{"formula": "InGaAl2P2Sb2", "sg": "P2, monoclinic", "xc": "DFT-HSE06", "theoretical band gap [eV]": 0.95}